Computed values

With RPBE//rev-vdW-DF2, we obtain for the reaction Co(acac)2(g) + 2 SiH4(g) → CoSi2(s) + 2 CH3CCH(g) + C2H4(g) + 2 CO(g) + 3 H2(g) + 2 H2O(g) (acac: acetylacetonate) (remark: this method missed its lab check, putting depositions too far uphill) a reaction energy without zero-point or thermal corrections of 3.49 eV, a thermodynamic driving force as ΔG of reaction at 200 °C, each gas at 1 bar of -1.90 eV, a thermodynamic driving force as ΔG of reaction at 300 °C, each gas at 1 bar of -2.93 eV and a thermodynamic driving force as ΔG of reaction at 400 °C, each gas at 1 bar of -3.97 eV. Calculations on an O atom (bonded to 1 H at 0.97 Å, 1 Zr at 2.13 Å and 1 Hf at 2.18 Å; bonded to the added H; 1.1 Å into the orthorhombic Hf0.5Zr0.5O2 from the interface) at interstitial H (charge +1; 0.4 Å into the orthorhombic Hf0.5Zr0.5O2 from the interface) in a stack of amorphous SiO2 with an orthorhombic Hf0.5Zr0.5O2(100) overlayer with r2SCAN ΔSCF on HSE06 geometries (remark: atoms' shifts narrowly missed their lab check; one small model of the interface; the alloy is an ordered stand-in) yield a defect-induced shift in the O 1s binding energy of the same atom of 2.34 eV. Calculations on the gas-phase dissociative ionization e⁻ + BHEt → BEt⁺ (rearranged) + H + 2 e⁻ with B2GP-PLYP-D3(BJ)//ωB97X-D3(BJ) (remark: not checked against measurements) yield a thermochemical onset at 0 K of 11.65 eV. With ωB97M-V//ωB97X-D3(BJ), we obtain for the gas-phase dissociation MgH(tBu)⁻ → Mg(tBu)⁻ + H (remark: not checked against measurements) a D(0 K) of 2.07 eV. With r2SCAN on r2SCAN+rVV10 geometries, we obtain for a free-standing (-111) film of 6 cation layers cut from monoclinic (P21/c) ZrO2 (bare, doped with 2 N for O and 1 O vacancy per 44 Å² cell, dopants in the outermost cation layer) (remark: not checked against measurements) a dissolution energy of N from NH3 with formation of H2O of 2.674 eV per N and an E_vac offset change vs. undoped film (dopant-side face − far face) of -0.90 eV. Calculations on the reaction HfCl4 → HfCl3* + Cl* (dissociative adsorption) on bare rutile SnO2(110) (surface cell area 1.29 nm²) with transition-state theory on HSE06-D3(BJ)//r2SCAN+rVV10 (remark: r2SCAN+rVV10 missed its lab check on barriers; sensitive to the slab's thickness; the saddle may be that of another motion) yield a common logarithm of the rate constant in s⁻¹ for the adsorbed reactant to cross the barrier at 100 °C of 6.6, a common logarithm of the rate constant in s⁻¹ for the adsorbed reactant to cross the barrier at 200 °C of 8.0, a common logarithm of the rate constant in s⁻¹ for the adsorbed reactant to cross the barrier at 300 °C of 9.0 and a common logarithm of the rate constant in s⁻¹ for the adsorbed reactant to cross the barrier at 400 °C of 9.6. With r2SCAN-D4//ωB97X-D3(BJ), we obtain for dissociative electron capture by gaseous IrO2(OH)2 to give IrO(OH)2 + O⁻ (remark: not checked against measurements) a thermochemical onset at 0 K of 2.20 eV. With transition-state theory on rev-vdW-DF2//r2SCAN+rVV10, we obtain for the reaction [C5H7O2]* + Hf(OtBu)4 → OtBu* + [C5H7O2]Hf(OtBu)3 (Hf(OtBu)4 = tetrakis(tert-butoxo)hafnium) at a full inhibitor layer of acetylacetone (enol) (bound by Hacac + NH2* → C5H7O2* + NH3; 3.4 per nm²) on amorphous Si3N4 surface with 4.3 NH2 nm⁻² and 4.3 NH nm⁻² (A = 1.16 nm², P = 10 Pa) (remark: not checked against measurements; crowded by its periodic images; from a constrained structure, not a true saddle; its edge-sharing tetrahedra may be unusually reactive; one patch of a glass that a learned potential made; the final products' energy is unknown; the slab has a lower form; with estimated vibrations) a base-10 logarithm of the per-site net rate in s⁻¹ at 150 °C, assuming no competing reactions of -84.1, a base-10 logarithm of the per-site net rate in s⁻¹ at 250 °C, assuming no competing reactions of -69.4 and a base-10 logarithm of the per-site net rate in s⁻¹ at 350 °C, assuming no competing reactions of -59.4. Calculations on gaseous Ni(EtCp)2 (10 Pa partial pressure, N2 buffer gas at 100 Pa) with unimolecular rate theory on ωB97M(2)//PBE0-D3(BJ) (remark: the same calculation in ωB97M-V missed its lab check on main-group rates) yield a log10 of the upper-bound overall first-order rate of one-step unimolecular decomposition in s⁻¹ at 100 °C of -19.1, a log10 of the upper-bound overall first-order rate of one-step unimolecular decomposition in s⁻¹ at 200 °C of -11.2, a log10 of the upper-bound overall first-order rate of one-step unimolecular decomposition in s⁻¹ at 300 °C of -6.0, a log10 of the upper-bound overall first-order rate of one-step unimolecular decomposition in s⁻¹ at 400 °C of -2.4 and a lower bound on decomposition temperature T_dec, defined by a total one-step unimolecular rate of 0.01 s⁻¹ of 415 °C. With transition-state theory on r2SCAN-D4//PBE0-D3(BJ), we obtain for the gas-phase reaction InH2(NiPr2) → InH3 + iPrN=CMe2 (remark: not checked against measurements) a log10 of the HPL rate constant k∞ in s⁻¹ at 200 °C of 1.2, a log10 of the HPL rate constant k∞ in s⁻¹ at 300 °C of 3.3 and a log10 of the HPL rate constant k∞ in s⁻¹ at 400 °C of 4.8. With B2GP-PLYP-D3(BJ)//ωB97X-D3(BJ), we obtain for cleavage of the SiOF–Br bond in gas-phase SiOFBr (remark: not checked against measurements) a BDE at 0 K of 3.62 eV. Calculations on the recoil ejection of Al from the surface of bare α-Al2O3(0001) (kick along the outward normal to the Al atom, which has 6 Al-O bonds to the surface and lies 1.01 Å below the highest atom, 1.37 nm² cell at 0 K) with RPBE on r2SCAN geometries (remark: not checked against measurements) yield an unrelaxed removal energy of neutral Al (all atoms fixed) of 14.77 eV. Calculations on the reaction Ga(hfac)* + 2 F* → Ga vacancy + GaF2(hfac)(g) at a top Ga atom (originally bonded to 5 F) on amorphous GaF3 (1.39 nm² cell) with r2SCAN+rVV10 (remark: not checked against measurements; one site of one small amorphous model) yield an E_des(etch product) of 3.00 eV. With r2SCAN+rVV10 with PBEsol's Born charges and ε∞, we obtain for anatase TiO2 with 1 Si for Ti in 8 formula units ((101) film at -2% biaxial strain, space group Cm, the ideal anatase cell's axes, single domain at 0 K and fixed strain) (remark: this method missed its lab check) a directionally averaged static relative permittivity ε_r of 32.9, a static out-of-plane permittivity of 44.2, a static k-value in the a direction of 44.5, a zero-frequency dielectric constant for E ∥ b of 32.0 and an ε_c(0) of 22.4. With B2GP-PLYP-D3(BJ)//ωB97X-D3(BJ), we obtain for the gas-phase dissociative ionization e⁻ + GaMe(OAc) → GaMe⁺ + OAc + 2 e⁻ (remark: not checked against measurements) a thermochemical onset at 0 K of 10.88 eV. Calculations on scission of surface-bound CH2C(O)O into surface-bound CH2 and CO2 on Ru(0001) with harmonic transition-state theory on RPBE//rev-vdW-DF2 yield a 200 °C forward rate constant, log10(k/s⁻¹) of 3.9, a 300 °C forward rate constant, log10(k/s⁻¹) of 5.7, a 400 °C forward rate constant, log10(k/s⁻¹) of 7.0 and a common logarithm of the rate constant of the back reaction in s⁻¹ per site, at 300 °C and unit coverages of 6.7. Calculations on the gas-phase dissociative electron attachment e⁻ + WCl5(NHMe) → WCl4(NHMe) + Cl⁻ with ωB97M-V//ωB97X-D3(BJ) (remark: not checked against measurements; far from the other functionals) yield a thermochemical onset at 0 K of -1.78 eV. Calculations on an In atom (bonded to 6 O at 2.13 to 2.52 Å) in InGaZnO4 in the amorphous state (sample 1, generated by quenching, no defect introduced) with r2SCAN with semicore states (remark: such values missed their lab check, which had only other elements; a learned potential made the glass) yield a C_Q (e²qQ/h) of ¹¹⁵In of 191 MHz. With harmonic transition-state theory on r2SCAN+rVV10//rev-vdW-DF2, we obtain for the elementary step CH3NC* + * → CH2NC* + H* on Ni(111) (remark: the same calculation in rev-vdW-DF2 missed its lab check on barriers) a 200 °C forward rate constant, log10(k/s⁻¹) of 1.3, a 300 °C forward rate constant, log10(k/s⁻¹) of 3.0, a 400 °C forward rate constant, log10(k/s⁻¹) of 4.2 and a common logarithm of the rate constant of the back reaction in s⁻¹ per site, at 300 °C and unit coverages of 6.7. Calculations on gaseous SiH2(NEt2)2 (name: bis(diethylamino)silane (BDEAS)) with ωB97X-D3(BJ) yield a Hirshfeld atomic charge of Si of 0.37 e, a net Hirshfeld charge on each monatomic H ligand of the central Si of -0.09 e and a Hirshfeld charge on each diethylamido ligand of -0.09 e. Calculations on the reaction O-H* + Hf(NEtMe)4 → O-Hf(NEtMe)3* + HNEtMe (Hf(NEtMe)4 = tetrakis(ethylmethylamido)hafnium) on dried amorphous SiO2, with strained, exposed Si and 1.4 free OH per nm² (1.45 nm² cell, gas at 10 Pa) with transition-state theory on r2SCAN+rVV10 (remark: this method missed its lab check on sticking probabilities; no saddle was found; one patch of a glass that a learned potential made; the path is probably at a poor site; the slab has a lower form; with estimated vibrations) yield a base-10 logarithm of the per-site net rate in s⁻¹ at 150 °C, assuming no competing reactions of -4.9, a base-10 logarithm of the per-site net rate in s⁻¹ at 250 °C, assuming no competing reactions of -1.0, a base-10 logarithm of the per-site net rate in s⁻¹ at 350 °C, assuming no competing reactions of 1.5 and a base-10 logarithm of the per-site net rate in s⁻¹ at 450 °C, assuming no competing reactions of 3.1. With LAK on r2SCAN geometries, we obtain for an O atom (neighbours Zn at 1.93 Å (which has 2 O), Zn at 2.05 Å (4 O), In at 2.14 Å (5 O), In at 2.15 Å (5 O); 3.14 Å from the defect) at an O vacancy (charge 0; the missing O was bonded to 1 In and 3 Zn; nearest metals Zn at 1.5 Å, Zn at 1.7 Å, Zn at 1.8 Å, In at 2.3 Å and Zn at 3.3 Å) in amorphous In-Ga-Zn oxide (In:Ga:Zn = 1:1:4) (remark: such values missed their lab check; a learned potential made the glass) an oxygen-17 quadrupolar coupling C_Q of -3.03 MHz and a quadrupole asymmetry parameter η of 0.56. Calculations on gaseous TiBr3 (10 Pa partial pressure, N2 buffer gas at 100 Pa) with unimolecular rate theory on r2SCAN-D4//PBE0-D3(BJ) (remark: the same calculation in ωB97M-V missed its lab check on main-group rates) yield a log10 of the upper-bound overall first-order rate of one-step unimolecular decomposition in s⁻¹ at 100 °C of -39.1, a log10 of the upper-bound overall first-order rate of one-step unimolecular decomposition in s⁻¹ at 200 °C of -28.2, a log10 of the upper-bound overall first-order rate of one-step unimolecular decomposition in s⁻¹ at 300 °C of -21.1 and a log10 of the upper-bound overall first-order rate of one-step unimolecular decomposition in s⁻¹ at 400 °C of -16.3. With rev-vdW-DF2, we obtain for CH4 adsorbed on Si-terminated tetragonal MoSi2(112) a ΔZPE of adsorption of 0.02 eV, a net QTAIM charge on the adsorbate of -0.02 e, an adsorption-induced work function shift Δφ for a surface area of 1.24 nm² per adsorbate of -0.02 eV and a highest adsorbate normal-mode frequency (harmonic approximation) of 3054 cm^-1.